Calculated properties

When AgHgBeInTe4 (I-4) is calculated with r²SCAN, harmonic, the softest optical mode frequency at the Γ point (r2SCAN, negative for an unstable mode) is 35 cm⁻¹, the largest vibrational wavenumber at the Brillouin-zone centre (r2SCAN, LO shift omitted) is 424 cm⁻¹, the lowest r2SCAN vibrational frequency among modes that double the unit cell (negative for an imaginary mode) is 24 cm⁻¹, the phonon ω$_{min}$ (r2SCAN, negative if imaginary, else 0) is 0 cm⁻¹, the highest phonon frequency calculated with r²SCAN is 431 cm⁻¹ and the average phonon frequency ⟨ω⟩ calculated with r2SCAN is 134 cm⁻¹.
When Nb$_{3}$La$_{3}$Ca$_{2}$O$_{14}$ (P1, No. 1) is calculated with Meep, on r²SCAN with the gap of HSE06, the wire-grid extinction ratio (ER) at λ = 193 nm is 41.9 dB and the pass-axis transmittance of the wire grid at 193 nm is 26 %.